monoclinic hafnium dioxide, Lu on the Hf site next to F on the O site, charge -1, spin 1/2, on the O site with 3 Hf at a mean 2.08 Å, about C1 symmetry, nucleus: F with 2 Hf at 2.16 to 2.22 Å, 1 Lu at 2.23 Å and 1 O at 2.48 Å, part of the defect, 2.16 Å from the atom with the most spin | hybrid DFT (HSE06) (remark: in a test radical the isotropic part was over 25% off the all-electron value) | ¹⁹F hyperfine A-tensor eigenvalue with the smallest absolute value: 5.91 MHz | principal fluorine-19 hyperfine coupling of intermediate magnitude: 6.97 MHz | principal value of A(¹⁹F) with the largest magnitude: 25.0 MHz | A_FC^core(¹⁹F): -2.32 MHz
zircon (ZrSiO4), P on the Si site next to F on the O site, charge -1, spin 1/2, about C1 symmetry, nucleus: F with 2 Zr at 2.10 to 2.18 Å, 3 O at 2.32 to 2.40 Å and 1 P at 2.40 Å, part of the defect, 2.18 Å from the atom with the most spin | hybrid DFT (HSE06) (remark: this charge is never the stable one; in a test radical the isotropic part was over 25% off the all-electron value) | ¹⁹F hyperfine A-tensor eigenvalue with the smallest absolute value: -20.2 MHz | principal fluorine-19 hyperfine coupling of intermediate magnitude: -25.3 MHz | principal value of A(¹⁹F) with the largest magnitude: 86.9 MHz | A_FC^core(¹⁹F): -15.4 MHz